DFT results

crystal  space group  case  theory  remark  result  measured
Al5GaN6  P31m  -  PBEsol  -  aggregate shear-wave velocity VS 5.586 km s⁻¹; Debye temperature from elastic constants 840.7 K  -
MoGeSi  I4mm, #107  -  PBE  -  lattice parameter a 3.278 Å; c 8.087 Å; density 7.518 g/cc; mean nearest-neighbor separation 2.638 Å; min. internuclear distance 2.635 Å  -
LaCu2(10-11) slab  P6/mmm, #191  10.5 Å thick film  AM05  -  near-Fermi-level density of states (DOS, window half-width ≈ 0.2 eV) 0.783 states/eV per atom  -
NiCu4(100) slab  C2/m, #12  10.7 Å thick film  r2SCAN  doubtful: it includes the strain energy of another functional's geometry  surface energy per unit area 1.9 J/m^2  -
Ge3Si2C  P3m1, #156  neutral interstitial O atom, 24-atom supercell, referenced to the pure elements  MACE-MPA-0 (machine-learned potential)  -  E_f -2.8 eV  -
CdAs(001) slab  Pbca, #61  8.0 Å thick film  HSE06  -  calculated E_gap 1.5 eV  -
Ge2SiC  P3m1  (11-20) surface, 5.3 Å film  PBEsol  -  surface energy per unit area 0.7 J/m^2  -
Hf2ZrTi3H6  Pm  -  PBE  -  cell volume per atom 11 A^3/atom  -
damiaoite (PtIn2)  -  (110) slab, 6.8 Å thick film  PBEsol  -  surface energy per unit area 1.0 J/m^2  -
HfSTe  P3m1, #156  -  PET-OMAD-S (machine-learned potential)  doubtful: it includes the strain energy of another functional's geometry  E_form -1.2 eV per atom  -
Bi2Te3 (dibismuth tritelluride)  R-3m, #166  nanosheet, 2-layer stack  rev-vdW-DF2  -  CBM depth below vacuum 4.7 eV  Bi2Te3 (R-3m): electron affinity 5.2 eV
ZrVS4  P-6m2, #187  As substitutional on S (next to 3 Zr), +1% biaxial strain in the (0001) plane, 1/16 doping  PBE+D3(BJ)  -  lattice parameter a 3.390 Å; c 11.55 Å; average nearest-neighbor distance at the 3-coordinate dopant site 2.781 Å; relative change in volume per atom -0.805 %  -